Calculated properties

| Formula | Space group | System | Functional | Remark | Formation enthalpy [eV] |
|---|---|---|---|---|---|
| Ga₂AlNP₂ | Cm | neutral Ga-site vacancy (V_Ga) (site 1 of 4), 36-atom cell, from the pure elements | rev-vdW-DF2 | doubtful: it includes the strain energy of another functional's geometry | 0.95 |
| Zr7C2N5 | P-1 | neutral Zr vacancy (next to 6 N), 28-atom cell, from the pure elements | r2SCAN+D3(BJ)-ATM | doubtful: it includes the strain energy of another functional's geometry | 3.40 |
| ScHfAl4 | F-43m | neutral Sc-on-Al antisite, 48-atom cell, from the pure elements | AM05 | doubtful: it includes the strain energy of another functional's geometry | 1.46 |
| SrRhGe3 | I4mm | neutral Ge-on-Rh antisite, 25-atom cell, from the pure elements | r2SCAN | - | 1.91 |
| YSc2GaN | P4/mmm | neutral Y-on-Sc antisite, 30-atom cell, from the pure elements | r2SCAN | - | 0.39 |
| Ba₂CaMg₃ | P4/mmm | neutral Ba-site vacancy (V_Ba), 24-atom cell, from the pure elements | LDA | - | 1.93 |
| Ac₂NOCl | P3m1 | neutral Ac-site vacancy (V_Ac) (next to 1 N and 3 O), 30-atom cell, from the pure elements | r2SCAN | - | 8.61 |
| TiPd₆Bi | P4/mmm | neutral Pd-site vacancy (V_Pd) (next to 2 Bi, 8 Pd and 2 Ti), 32-atom cell, from the pure elements | MS-B86bl | doubtful: it includes the strain energy of another functional's geometry | 1.56 |
| ordered Sc₀.₁₂₅In₀.₇₅Ga₀.₁₂₅N | C2/m | neutral N-site vacancy (V_N) (site 2 of 4), 32-atom cell, from the pure elements | PBEsol | doubtful | 1.31 |
| ordered Rb₁.₅K₀.₅NaBi | P3m1 | neutral Li at an interstitial site (Liᵢ), 32-atom cell, from the pure elements | PET-OMat-S (machine-learned potential) | - | 0.54 |
| Zr₃Pt₂PdZn₃ | P31m | neutral B at an interstitial site (Bᵢ), 27-atom cell, from the pure elements | r2SCAN | - | 1.20 |
| Hf₆FeNi | C2/m | neutral Hf-site vacancy (V_Hf) (12-fold site), 32-atom cell, from the pure elements | PBEsol | - | 2.71 |
| Hf₂ZrN | Pnna | neutral N-site vacancy (V_N), 32-atom cell, from the pure elements | r2SCAN | doubtful | 4.20 |
| Ge11Si5 | Cm | neutral Ge vacancy (site 8 of 11), 48-atom cell, Ge-rich | r2SCAN | doubtful: a label or description may not fit the structure that was computed | 2.77 |
| SrPtSb | P6̄m2 | neutral H at an interstitial site (Hᵢ), 24-atom cell, from the pure elements | PBEsol | - | -0.18 |
| graţianite (MnBi₂S₄) | - | neutral S on the Mn site (S_Mn) (site 1 of 2), 28-atom cell, from the pure elements | r2SCAN+rVV10 | not the ground state; doubtful: it includes the strain energy of another functional's geometry | 3.73 |